DFT results

Formula & Space group & Case & Functional & Calculated band gap E$_{g}$ [eV] \\
\hline
ordered InP$_{0.2}$As$_{0.8}$(1 0 0) slab & I4/mmm, No. 139 & 7.9 Å thick film & DFT (PBEsol) & 0.00 \\
Ir$_{2}$Si & Pnma, No. 62 & - & DFT-LDA & 0.00 \\
Hf$_{3}$NbN$_{4}$ & C2/c, No. 15 & - & DFT (PBEsol) & 0.00 \\
Ba4SnGeP4 & P21 & - & DFT (PBEsol) & 0.52 \\